First-principles data

Compound  Space group  System  Functional  Result  experiment
CuSe2Cl  P21/c  -  hybrid DFT (HSE06)  computed smallest direct gap 1.65 eV  optical gap = 1.6 eV (single crystal, 298 K, spectral reflectance)
GaAgSiTe₄  I4̄  -  DD-RSH-CAM with spin-orbit coupling  computed bandgap 1.88 eV  -
CaGeN₂  P2₁2₁2₁  -  DFT (r2SCAN)  computed smallest direct gap 3.45 eV  -
L12 Cu₃Pt  -  -  DFT (r2SCAN)  cell volume per atom 12.5 A^3/atom  -
Ga₂ScCl₄F  P4/mmm  -  r2SCAN+rVV10  D_calc 2.90 g cm⁻³; signed distance to the hull of all other phases (positive above) 109 meV/atom; cohesion energy 3.96 eV per atom  -
H₃F₄NO₂  P1  -  the Bethe-Salpeter equation for an X-ray absorption spectrum (on r2SCAN's bands)  σ_abs at the first N K-edge XAS peak (BSE) 7.945 Mb  -
rhodium(III) oxide (Rh₂O₃)  R3̄c  temperature: 300  DFT (r2SCAN)  largest principal value of the r2SCAN BTE lattice thermal conductivity tensor at room temperature 67.24 W/mK; lattice thermal conductivity along the least conductive direction at room temperature (BTE, r2SCAN) 65.70 W/mK; highest-to-lowest directional ratio of lattice thermal conductivity κl at room temperature obtained by solving the BTE with r2SCAN force constants 1.02; r2SCAN-BTE orientationally averaged lattice thermal conductivity at room temperature in the isotopically pure limit 66.26 W/mK; r2SCAN BTE mode-averaged phonon linewidth normalized by frequency at room temperature 0.4 %; relative coherence contribution to the lattice thermal conductivity at room temperature (BTE, r2SCAN) 0.0 %  -
GaHgAgSe₃  C222₁  -  DD-r2SCANH with spin-orbit coupling  computed bandgap 1.67 eV  -
CaFeN  P42/mmc  -  DFT (r2SCAN)  maximum on-site magnetic moment 2.24 Bohr magnetons; μ_0M_s 0.00 T; absolute value of the spin polarization at EF 0.0 %; ferromagnetic stabilization energy relative to the lowest competing magnetic order -386.9 meV per magnetic atom  -
Ba8CdTe3O18  P21/c  -  DFT (r2SCAN)  cell volume per atom 15.9 A^3/atom  -
Mg₄LiSb₂As  R3̄m  -  r2SCAN, averaged at 300 K  average effective mass of holes 0.93 m_e  -
strontium thiocyanate (Sr(SCN)₂)  C2/m  -  QSGW  computed bandgap 6.84 eV  -